Computed values

compound & space group & system & functional & remark & result \\
\hline
LiC6 & P6/mmm & - & RPBE & not checked against measurements & EPC constant λ 0.380; λ$_{tr}$ along the a axis 0.400; transport EPC constant λ$_{tr}$ (c axis) 0.388; ω$_{log}$ 87.6 meV \\
bare germanium (001) wafer surface, 2×1 reconstructed & - & reaction SiH3CH3(g) → SiH2CH3* + H* (dissociative adsorption; SiH2CH3 goes to the Ge atom and H to the B atom) at the two atoms of one dimer (bare Ge and bare B), periodic surface cell, 2.56 nm² & r2SCAN+rVV10 & - & r(Si-Ge), bond formed, in the product geometry 2.38 Å; r(H-B), bond formed, in the product geometry 1.20 Å \\
W (110), bare & - & dichlorobis(cyclopentadienyl)hafnium adsorbed on a full inhibitor layer of bis(dimethylamino)dimethylsilane (bound by SiMe2(NMe2)2 → SiC4H12N* + C2H6N*; 1.3 per nm²), less one molecule per cell,, simulation cell cross-section 1.48 nm² & r2SCAN+rVV10 & not checked against measurements & molecular ΔE$_{ads}$ (negative for binding) -2.02 eV \\
α-quartz SiO$_2$ & P3$_2$21, No. 154 & O$_\text{i}$-C$_\text{Si}$ associate, charge -1, spin 1/2, about C1 symmetry, nucleus: O with 1 C at 1.32 Å and 1 Si at 1.84 Å, part of the defect, 2.17 Å from the atom with the most spin & DD-PBE0 on HSE06 geometries & this charge is never the stable one & Fermi contact hyperfine coupling a$_{iso}$ of ¹⁷O -38.7 MHz; ¹⁷O dipolar hyperfine coupling T (A∥ = a$_{iso}$ + 2T) -23.4 MHz; ¹⁷O NQCC -10.5 MHz; Voronoi atomic spin population ρ 0.117 electrons \\
low-density amorphous InGaZnO$_4$ (5.53 g/cm³) & - & Ga atom (bonded to 4 O; 2.42 Å from the defect) at interstitial H (charge +1; as a hydroxyl; nearest metals Zn at 2.3 Å, Ga at 2.4 Å, Zn at 2.8 Å, Zn at 2.9 Å and Zn at 3.1 Å) & r2SCAN & such values missed their lab check; a learned potential made the glass & ⁷¹Ga quadrupole coupling C_Q (eQV_zz/h) 22.9 MHz; EFG tensor asymmetry 0.67 \\
Ru (0001), bare & - & reaction Hf(MeCp)2Me(OMe) → Hf(MeCp)2(OMe)* + Me* (Hf(MeCp)2Me(OMe) = methoxo(methyl)bis(methylcyclopentadienyl)hafnium) at a full inhibitor layer of butylphosphonic acid (bound by BuPO3H2 → PC4H10O3* + ½ H2; 5.7 per nm²), A = 1.57 nm², P = 10 Pa & transition-state theory on optB88-vdW//r2SCAN+rVV10 & not checked against measurements; a surface atom is drawn up, over an unknown barrier; from a constrained structure, not a true saddle; the reference layer relaxed to a lower form; the top may be a constrained point on the way into the layer; with estimated vibrations & log10(k/s⁻¹) from the adsorbed state at 250 °C -55.7 \\
TaAs & I4$_1$md, No. 109 & freestanding 1.8-nm-thick (112)-oriented thin film, Ta-terminated upper face, dissimilar lower face, 16 atomic layers & PBEsol on rescaled r2SCAN geometries & not checked against measurements & excess energy with respect to bulk at 0 K 0.255 eV/atom; excess energy per unit nominal surface area at 0 K 2.14 J/m² \\
amorphous oxide with a metal composition of In:Ga:Zn = 3:1:2 & - & Zn atom (bonded to 3 O; to 4 O without the defect; 1.48 Å from the defect) at an O vacancy (charge 0; the missing O was bonded to 3 In and 1 Zn; nearest metals Zn at 1.5 Å, In at 2.0 Å, In at 2.4 Å, In at 2.7 Å and In at 3.4 Å) & HSE06 on r2SCAN geometries & such values missed their lab check; a learned potential made the glass; includes a lasting rearrangement of the glass; the sign means little, as η is near 1 & ⁶⁷Zn quadrupole coupling constant (C_Q) -4.5 MHz \\
the aqueous conversion of C5H2F6O2 (singlet, closed by a hydrogen bond from an acidic OH to another of its oxygens, protonated at carbonyl O) to C5H2F6O2 (singlet, protonated at C) & - & ligand, in any protonation state: hexafluoroacetylacetonate & PBE0-D3(BJ)/SMD//B3LYP-D4 with no outer waters & not checked against measurements & standard free energy change ΔG° at 25 °C 18.6 kJ mol⁻¹ \\
an O vacancy near the interface of amorphous Al2O3 on bixbyite In2O3(001) & - & 2.4 Å into the bixbyite In2O3 from interface 1, total charge +2, reaction: H in the O vacancy + H on a nearby anion → the vacancy + H2 & r2SCAN + harmonic transition-state theory & one path at one site in one model; only H's modes are counted; no tunnelling; not checked against measurements & reverse-rate isotope ratio, H over D, at T = 125 °C 2.6; reverse-rate isotope ratio, H over D, at T = 400 °C 2.1 \\
pair of neutral Sn and Cs atoms in vacuum & - & lowest state found, E(AB) − E(A) − E(B) & scalar-relativistic r2SCAN & not checked against measurements & V(r = 2.4 Å) 1.539 eV; V(r = 2.6 Å) 0.219 eV; V(r = 2.8 Å) -0.779 eV; V(r = 3 Å) -1.337 eV \\
free-standing Hf$_{0.5}$Zr$_{0.5}$O$_2$ slab (parent phase: polar orthorhombic Pca21, orientation: (011), cation layers: 8) & - & c as the polar axis, Hf layers alternating with Zr layers, each surface carrying 3 adsorbed HF per 37 Å² & r2SCAN+rVV10 & not checked against measurements; sensitive to the arrangement of H & ΔE$_{vac}$ (P+ surface minus P− surface) -1.58 eV \\
the reaction CoH(PF3)4* + H* → Co(PF3)4* + H2* on Si-terminated CoSi2(111) & - & - & rev-vdW-DF2 & this method puts whole depositions too far uphill; the surface itself rearranges & reaction energy for separately adsorbed reactants and products 0.91 eV \\
bare Mo(110) & - & reaction MoO2Cl2 → MoO2Cl2* (between the inhibitors) at a full inhibitor layer of ethanethiol (bound by EtSH → C2H5S* + ½ H2; 5.9 per nm²), 1.54 nm² cell, gas at 10 Pa & transition-state theory on r2SCAN+rVV10 & not checked against measurements; from a constrained structure, not a true saddle; the inhibitors move aside, over an unknown barrier; the top may be a constrained point on the way into the layer; with estimated vibrations & log10 of the reverse rate constant in s⁻¹ at 400 °C -5.7; log10 of the reactive uptake coefficient at 400 °C -2.2 \\
Pd$_5$Cu$_5$B$_2$ & F-43m, No. 216 & relaxed using the r2SCAN functional & r2SCAN + Boltzmann transport with a constant mean free path & this method missed its lab check; may not be converged; the bands' parts of the mean Hall coefficient nearly cancel, so unequal scattering could change even its sign & apparent charge-carrier density from the modulus of the mean Hall constant at 295 K 3.14 ×10²² cm⁻³; ratio of Hall mobility to mean free path (in nm) at 295 K 0.881 cm²/(V s) \\
Pt(111) with 0.9 Br per nm² on its terrace & - & etch step *Pt + *Br → PtBr(g) (the Pt is an adatom, and takes Br from the terrace), 1.07 nm² cell & RPBE//r2SCAN+rVV10 & not checked against measurements; another form of the site takes a further ligand with no barrier; its electronic state is in doubt; the open-shell product is less sure; the saddle may be that of another motion & highest overall barrier between any state and a later state, with the desorption step counted 3.04 eV \\
F interstitial in amorphous In-Ga-O (In:Ga = 1:2) & - & at a site where it rests at charge -1 as a fluoride ion, with F bonded to Ga at 1.87 Å, Fermi level at the conduction band minimum, against ½F2 & r2SCAN & a learned potential made the glass; not checked against measurements; one site in one model & formation energy in charge state -1 -3.24 eV \\
Co(tmeda)Cl2 adsorbed on Co(0001) & - & tmeda: tetramethylethylenediamine & r2SCAN+rVV10//rev-vdW-DF2 & the same calculation in rev-vdW-DF2 missed its lab check on binding energies; a bond is so stretched that an adsorbate may be little more than its pieces; some starts fell apart, so it may be short-lived & ΔG of adsorption at 200 °C and a pressure of 10 Pa, harmonic adsorbate model -1.78 eV; ΔG of adsorption at 300 °C and a pressure of 10 Pa, harmonic adsorbate model -1.48 eV; ΔG of adsorption at 400 °C and a pressure of 10 Pa, harmonic adsorbate model -1.17 eV \\
NH$_2$- and NH-covered beta-phase Si$_3$N$_4$(0001) (6.0 and 6.0 per nm², respectively) & - & surface N atom (bonded to 2 H and Si, and to Zr of the adsorbate; 0.2 Å above the adsorbate-free surface's top heavy atom) beside the adsorbed product of the step N-H* + Zr(NMe2)4 → N-Zr(NMe2)3* + HNMe2, coverage = 0.67/nm2 & PBEsol ΔSCF on r2SCAN+rVV10 geometries & its lab check passed, but had no case like this; the product may have lower forms & binding energy E$_b$ of the nitrogen 1s level with respect to the vacuum level of the surface without adsorbates (calibrated to one measured line) 402.51 eV; E$_B$(N 1s) − E$_B$(substrate N 1s) 1.96 eV \\
the reaction SiBr* + H* → HBr* + Si* on Si-terminated tetragonal MoSi2(112) & - & - & harmonic transition-state theory on RPBE//rev-vdW-DF2 & - & log10 of the site-normalized backward rate constant in s⁻¹ at unit coverages, 300 °C 11.7 \\
Si(100)-(2×1), with one NH2 and one H on each dimer, and every NH2 on the same side of the row & - & band of the symmetric N-H stretch of NH2 bonded to Hf and Si (one mode per cell) at the reacting site after the step N-H* + HfCl4 → N-HfCl3* + HCl, 1.2 nm² cell & rev-vdW-DF2 & the product may have lower forms & average interatomic distance in the bonds that stretch 1.030 Å \\
isolated Rh adatom at an Mg-alloyed A-type step edge on Rh(111) (Mg in alternate edge sites) & - & - & transition-state theory on r2SCAN+rVV10 with PBEsol's prefactor & this method missed its lab check on barriers; the adatom is metastable, as it's lower once it enters or rearranges the surface; the program warned about an electronic state; the slab's magnetism may be an artefact; the added element's arrangement is assumed & hopping rate per path for step descent at 25 °C 3.3e-07 s⁻¹; hopping rate per path for step descent at 100 °C 0.0021 s⁻¹; hopping rate per path for step descent at 250 °C 45 s⁻¹; hopping rate per path for step descent at 400 °C 11000 s⁻¹ \\
reaction TaH(Cp)* → TaH* + (Cp)* on Si-terminated TaSi2(10-12) & - & - & harmonic transition-state theory on RPBE//rev-vdW-DF2 & the surface itself rearranges & log10 of the site-normalized backward rate constant in s⁻¹ at unit coverages, 300 °C 9.3 \\
1L-WS$_2$ on polar 1L-Al$_2$Se$_3$ (α-In$_2$Se$_3$ type) & - & (2×2)/(√3×√3)R30° supercell, polar layer strained to match, polarization pointing away from WS$_2$ on its octahedral side & r2SCAN+rVV10 & not checked against measurements & E$_b$ 15.57 meV/Å²; interlayer spacing d (between the facing atomic planes) 3.490 Å; V(top vacuum) − V(bottom vacuum) -2.054 V; net electron transfer from the polar layer into WS$_2$ 1.36 ×10¹² cm⁻² \\